Calculated properties

formula  system  method  min. Ta-Mo interatomic distance, d_min [Å]  Bader partial charge on the Ta solute [e]  grain boundary expansion relative to the clean boundary, measured along the boundary normal [Å]
tantalum at the Σ11 [1-10](113) symmetrical tilt grain boundary in body-centered cubic molybdenum  replacing Mo, 1.01 solute atoms per nm²  r²SCAN  2.71  0.84  0.00